Calculated properties

crystal & case & theory & remark & result \\
\hline
alpha-cristobalite SiO$_{2}$ (101) surface carrying 4.9 × 10¹⁴ single silanols/cm² & band of the O-H stretch of hydrogen-bonded OH bonded to Si (one mode per cell) at the reacting site after the step O-MoOCl3* + H2O → O-MoOCl2(OH)* + HCl (earlier: MoOCl4 binds at O-H and loses Cl as HCl), lateral cell size 1.6 nm² & r2SCAN+rVV10 & such values missed their lab check in r2SCAN+rVV10; the product may have lower forms; rough for a hydrogen-bonded group & anharmonicity-corrected wavenumber (Morse model) 3270 1/cm \\
uncovered (111) face of copper & O atom (in C4CoO4; bonded to C; O-C 1.14 Å; one of 2 alike) of reacted Co2(CO)8 (split into 2 × C4CoO4 (on Cu)), 1.14 nm⁻² coverage & r2SCAN ΔSCF on r2SCAN+rVV10 geometries & not checked against measurements; other products may be lower & initial-state part of the O 1s shift (relative to O bonded to C in gaseous Co2(CO)8, a mean over 6 such atoms, after adding the adsorbate-free surface's work function) -0.27 eV \\